Ru (P63/mmc), (0001) cleavage with As replacing Ru atoms at the fracture plane, As at the cleaved surface after relaxation, As areal density 3.95 nm⁻², i.e. 1 per 4 in-plane primitive cells, uncharged cell, interlayer spacing 2.13 Å at the cut / r2SCAN meta-GGA (remark: r2SCAN probably overstates the clean faces' magnetism) / E_vac − EF (of the face with As): 4.54 eV
Co(10-10) surface (P63/mmc), unreconstructed, terrace termination with the short first interlayer spacing / LDA on rescaled PBEsol geometries (remark: not checked against measurements) / E_vac − EF: 5.12 eV [measured: Co (phase not stated): work function 5 eV (clean surface in vacuum)]
TiN(243) surface (Fm-3m), unreconstructed, vicinal to N-terminated (111), lowest-energy edge termination in PBEsol at midway chemical potentials, least-coordinated atom N (3 neighbours), 1 N atom per period fewer than bulk plus terraces / r²SCAN+rVV10 on rescaled PBEsol geometries (remark: not checked against measurements) / E_vac − EF: 5.11 eV [measured: TiN (Fm-3m): work function 4.5 eV]
Fe (Im-3m), (100) cleavage with Si replacing Fe atoms at the fracture plane, Si at the cleaved surface after relaxation, Si areal density 3.22 nm⁻², i.e. 1 per 4 in-plane primitive cells, uncharged cell, interlayer spacing 1.39 Å at the cut / DFT (PBEsol) / E_vac − EF (of the face with Si): 4.03 eV
Cu (Fm-3m), (100) cleavage with Cr replacing Cu atoms at the fracture plane, Cr at the cleaved surface after relaxation, Cr areal density 3.92 nm⁻², i.e. 1 per 4 in-plane primitive cells, uncharged cell, interlayer spacing 1.79 Å at the cut / r2SCAN meta-GGA / E_vac − EF (of the face with Cr): 4.34 eV